| compound | space group | method | net spin moment [μ_B/atom] | experimental value |
|---|---|---|---|---|
| Mn$_2$GaB$_2$ | Cmmm | DFT (r2SCAN) | 0.00 | - |
| tetragonal spinel CoV$_2$O$_4$ | - | r²SCAN+U | 0.14 | CoV2O4 (spinel, Fd-3m): saturation moment per atom 0.171 μB (4 K) |